First-principles data

RPBE//r²SCAN+rVV10 predicts that the removal of one surface atom as SiCl4(g) on Si(100)(2×1)-H (one H atop each dimer atom) with 5.1 Cl per nm² substituted for H (A = 1.18 nm² per surface cell) (remark: not checked against measurements; an upper bound) has a lowest-energy removal cost among the sites examined, any ligands taken off the surface of 4.50 eV.